one-shot HSE06 on r²SCAN+rVV10 orbitals and geometries gives a free-standing (110) film of 8 cation layers cut from monoclinic (P21/c) Hf0.5Zr0.5O2 (Hf and Zr in alternate planes, with 1 × (O replaced by NH) on each face per 38 Å² cell) (remark: not checked against measurements; sensitive to the arrangement of H) a change in ionisation energy from the bare film (from the bulk band edge, mean of both faces) of -0.27 eV.
one-shot HSE06 on r²SCAN+rVV10 orbitals and geometries gives a Pca2_1 ZrO₂ (101) slab in vacuum (8 cation layers) (biaxially strained by +3%, positive and negative faces capped with OH⁻ and H⁺ respectively, 1 of each per 39 Å² cell, polar axis [001]) (remark: not checked against measurements; sensitive to the arrangement of H) a change in ionisation energy from the bare film (from the bulk band edge, mean of both faces) of 0.36 eV.
one-shot HSE06 on r²SCAN+rVV10 orbitals and geometries gives an unsupported 6-cation-layer HfO₂ (010) slab cleaved from the monoclinic P21/c phase (3 H₂O(ads) per side per cell, cell area 26 Å²) (remark: not checked against measurements; some molecules are loosely bound and turn easily; sensitive to the arrangement of H) a change in ionisation energy from the bare film (from the bulk band edge, mean of both faces) of -2.55 eV.